| Crystal | Symmetry | System | Method | Remark | Result | experiment |
|---|---|---|---|---|---|---|
| tetragonal SmRuGe | P4/nmm, tetragonal | (100) facet, 4.3-Å-thick slab | PBEsol | - | electronic DOS in a window of about ±0.2 eV centered on the Fermi energy 3.652 states/eV per atom; spin polarization near EF 82.05 %; maximum atom-resolved spin moment 5.541 Bohr magnetons | - |
| YNi3Si2 | P6/mmm | - | PBEsol | - | electronic DOS in a window of about ±0.4 eV centered on the Fermi energy 0.654 states/eV per atom; G_VRH 82.33 GPa; Young's modulus (Voigt–Reuss–Hill average) 212.2 GPa; second-order elastic constant C11 245.0 GPa; second-order elastic constant C12 104.3 GPa; second-order elastic constant C13 123.8 GPa | - |
| trigonal ScNi2P2 | P-3m1, trigonal | point defect V_Ni⁰, 30-atom simulation cell | PBEsol+DMFT | - | largest paramagnetic-state d-shell local moment at long times 0.088 Bohr magnetons; instantaneous d-shell moment (maximum over sites) 1.032 Bohr magnetons | - |
| monoclinic AgGa4Al3 | C2/m, monoclinic | (010) facet, 4.3-Å-thick slab | optB88-vdW | doubtful | electronic DOS in a window of about ±0.2 eV centered on the Fermi energy 0.426 states/eV per atom | - |
| tetragonal ordered Hf0.5Ti0.5C | P4/nmm, tetragonal | point defect V_C⁰ (next to 1 Hf and 5 Ti), 32-atom simulation cell | PBEsol | - | electronic DOS in a window of about ±0.4 eV centered on the Fermi energy 0.225 states/eV per atom | - |
| tetragonal Ba2IrPt3Ge4 | P-4m2, tetragonal | point defect Cs_Ba, 1 of 8 replaced | r²SCAN+SOC | doubtful: it includes the strain energy of another functional's geometry | substitution energy E_sub 2.91 eV | - |
| orthorhombic Nb5Te | Cmmm, orthorhombic | point defect V_Nb⁰ (site 3 of 3), 24-atom supercell, Nb-rich conditions | HSE06 | doubtful: it includes the strain energy of another functional's geometry | energy of formation 3.27 eV | - |
| HfCrAl4 | Pmma | - | HSE12 | - | electronic DOS in a window of about ±0.4 eV centered on the Fermi energy 0.308 states/eV per atom; spin polarization near EF -22.04 %; maximum atom-resolved spin moment 2.749 Bohr magnetons | - |
| orthorhombic MnSn2SbO8 | Cmmm, orthorhombic | - | HSEsol | - | maximum atom-resolved spin moment 3.765 Bohr magnetons | - |
| orthorhombic Na2Ga2GeS6 | Fdd2, orthorhombic | point defect V_Ga⁰, 44 atoms per supercell, pure elements as reference | HSE06 | - | energy of formation 4.32 eV | - |
| AlTiTaO6 | P42nm | neutral Al vacancy, 36-atom cell, from the pure elements | PET-OMat-S+D3(BJ) (machine-learned potential) | - | energy of formation 12.13 eV | - |
| monoclinic Sb2OS2 | C2/m, monoclinic | - | r2SCAN | - | calculated density 4.706 g/cc; average distance from each atom to its closest neighbor 2.284 angstrom; a 11.23 angstrom; lattice parameter b 4.051 angstrom; unit-cell edge length c 10.24 angstrom; conventional unit cell angle β 101.4 degrees | density = 4.68 g/cm³ (kermesite) |